GGA-PBEsol predicts that hexagonal intermetallic NbMnAl (space group P63/mmc, #194) (no spin) has a D(E) averaged from about 0.4 eV below to about 0.4 eV above EF of 1.429 states/eV per atom and a total energy relative to the ferromagnetically initialized calculation of 311.1 meV per Mn atom.